First-principles data

Crystal, Space group, Case, Method, Result
PtY3Zn2, P-3m1, "neutral Y monovacancy (8-fold site), 36-atom cell", HSEsol, density of electronic states g(E) within roughly 0.4 eV on either side of the Fermi level 0.507 states/eV per atom
Ag4Cu, P4/nmm, -, HSE06, density of electronic states g(E) within roughly 0.2 eV on either side of the Fermi level 0.236 states/eV per atom